crystal  symmetry  case  functional  remark  net spin on all the In atoms [electrons]  net spin on all the O atoms [electrons]  net spin on all the Zr atoms [electrons]
bixbyite In2O3  Ia-3  Zr on In's site next to a vacancy of In, charge -1, spin 1/2, on the In site with 6 O at a mean 2.18 Å and the In site with 6 O at a mean 2.19 Å, about C1 symmetry  DD-PBE0 on HSE06 geometries  this charge is never the stable one  -0.02  1.02  0.00